Calculated properties

1. Y2RuZnC [P4/mmm]: PET-OMat-S (machine-learned potential) C44 38.91 GPa, νH 0.272, vL (polycrystal) 5.417 km s⁻¹, polycrystalline transverse sound velocity 3.034 km s⁻¹, θD from elastic constants 376.0 K
2. Ca2IrZnO6 [C2/m]: r2SCAN volume per atom 11.8 A^3/atom
3. LiTaO3 [Pnma], under 3 GPa pressure: HSE06 computed minimum vertical band gap 4.349 eV, harmonic average of the effective mass of holes over crystal directions 2.547 m_0; vs measured: LiTaO3 (R3c) at ambient pressure: smallest direct gap 4.9 eV (298 K)
4. Rh5Pt3 [I-4m2], fixed Co5Pt3 cell: r2SCAN electronic DOS in a window of about ±0.2 eV centered on the Fermi energy 1.271 states/eV per atom
5. Ta3Nb2Fe [Cmmm], spins ferromagnetic: r²SCAN+rVV10 computed electronic band gap 0.00 eV
6. Rb4ZnCdSiSn [Cm]: mBJ me* 0.78 m_0
7. AgVO3 [R-3]: SCAN computed electronic band gap 1.53 eV
8. Hf2Ti2C3 [C2/m]: PBEsol electronic DOS in a window of about ±0.2 eV centered on the Fermi energy 0.378 states/eV per atom
9. CuCoBr2I2 [P1]: PBEsol electronic DOS in a window of about ±0.4 eV centered on the Fermi energy 0.752 states/eV per atom, shear modulus (VRH average) 6.88 GPa, Young's modulus (Voigt–Reuss–Hill average) 16.88 GPa, max. Γ phonon freq. (computed cell) 260.9 cm^-1, maximum local spin moment 2.300 Bohr magnetons, νH 0.227
10. B2 CoFe [Pm-3m], +0.8% [001] uniaxial strain: WC electronic DOS in a window of about ±0.2 eV centered on the Fermi energy 0.818 states/eV per atom, average Fermi velocity 3.671 10⁵ m/s, spin polarization near the Fermi level -61.57 %, maximum local spin moment 2.737 Bohr magnetons; vs measured: unstrained CoFe (Pm-3m): ordered moment 2.9 μB (for Fe)
11. CoAu7Si2 [I4/mmm]: r2SCAN (remark: doubtful: the run may have ended in a false, metastable or unconverged electronic or spin state) spin polarization near the Fermi level -65.40 %, maximum local spin moment 2.100 Bohr magnetons
12. Sr4Ti3O10 [I4/mmm], under 9 GPa pressure: r2SCAN harmonic average of the effective mass of holes over crystal directions 1.439 m_0